Within GGA-PBEsol, In2MgSe4 (I422, #97) is found to have a calculated bandgap of 0.00 eV.
Within GGA-PBEsol, Sn3Cu2Sc (P6/mmm, #191) (at the lattice parameters of ScCu2Al3) is found to have a calculated bandgap of 0.00 eV.